- Al5BN6 (R3, no. 146), biaxially strained by +1% in the (0001) plane: PBE0@PBE theoretical minimum direct band gap 6.244 eV